First-principles data

CaF2-type NiSi2 / DFT (PBE) / single-crystal elastic constant C44 70.00 GPa / ν_H 0.351 / polycrystalline P-wave velocity 6.646 km s⁻¹ / aggregate shear-wave velocity V_S 3.185 km s⁻¹ / Debye temperature Θ_D from the average sound velocity 448.4 K
ordered Mg0.5Hg0.5O (P3m1) / DFT (PBE) / single-crystal elastic constant C44 16.07 GPa